Simulation summary

rubidium niobate in No. 221 | MACE-MPA-0 (machine-learned potential) | G_VRH 106.3 GPa | E_VRH 261.5 GPa | elastic constant C11 325.4 GPa | elastic constant C12 79.53 GPa | elastic constant C44 96.49 GPa | ν_VRH 0.230
In3GaSb4 in No. 38 | DFT (PBEsol) (remark: doubtful) | G_VRH 20.47 GPa | E_VRH 53.21 GPa | ν_VRH 0.300 | empirical-model Hv 3.091 GPa | longitudinal sound speed in the polycrystalline material 3.559 km s⁻¹ | transverse acoustic velocity v_T in polycrystalline form 1.903 km s⁻¹
scandium orthotantalate in No. 31 | DFT (PBEsol) | G_VRH 24.82 GPa | E_VRH 69.33 GPa | ν_VRH 0.397 | longitudinal sound speed in the polycrystalline material 5.912 km s⁻¹ | transverse acoustic velocity v_T in polycrystalline form 2.446 km s⁻¹
AlSc2GaN4 in No. 12 | PET-OMAD-S (machine-learned potential) | G_VRH 126.0 GPa | E_VRH 318.6 GPa | ν_VRH 0.265 | longitudinal sound speed in the polycrystalline material 8.841 km s⁻¹ | transverse acoustic velocity v_T in polycrystalline form 5.002 km s⁻¹ | elastic-constant Debye temperature T_D 768.6 K